Simulation summary

According to VASP (PBE, half hole), HO–Si(O)–NH–Si(O)–CH3 dimers at +0.5% strain has a Si 2p shift of the left atom of 1.71 eV and a Si 2p shift of the right atom of 1.26 eV. According to VASP (PBE, half hole), the HO–Si(O)(O)–Si–H surface dimer at +0.5% strain has a Si 2p shift of the left atom of 2.80 eV and a Si 2p shift of the right atom of 0.43 eV. At the VASP (PBE, initial state) level, the HO–Si(O)(O)–Si–CCH surface dimer under −0.5% strain shows a Si 2p shift of the left atom of 1.41 eV and a Si 2p shift of the right atom of 0.09 eV. At the VASP (PBE, half hole) level, Cl–Si–Si–H dimers shows a Si 2p shift of the left atom of 0.83 eV and a Si 2p shift of the right atom of 0.19 eV. At the VASP (PBE, half hole) level, the H–Si(O)–CH2–Si–OCH3 dimer system subjected to +0.5% applied strain shows a Si 2p shift of the left atom of 0.96 eV and a Si 2p shift of the right atom of 1.07 eV. According to VASP (PBE, half hole), the Si dimer terminated by F on the left atom and H on the right at a strain of −1.6% has a Si 2p shift of the left atom of 1.13 eV and a Si 2p shift of the right atom of 0.24 eV. At the VASP (PBE, half hole) level, the HO–Si(O)(O)–Si–CH3 surface dimer shows a Si 2p shift of the left atom of 2.85 eV and a Si 2p shift of the right atom of 0.54 eV. At the VASP (PBE, initial state) level, H2N–Si–NH–Si(NH)–F dimers shows a Si 2p shift of the left atom of 0.41 eV and a Si 2p shift of the right atom of 0.74 eV. At the r2SCAN ΔSCF with a full core hole level, the −1%-strained surface with H-Si-O-Si(NH)-H dimer units shows a Si 2p shift of the left atom of 1.17 eV and a Si 2p shift of the right atom of 1.37 eV. At the r2SCAN ΔSCF with a full core hole level, the H3CO–Si(O)(O)–Si–PH2 surface dimer under −0.5% strain shows a Si 2p shift of the left atom of 2.59 eV and a Si 2p shift of the right atom of 0.50 eV.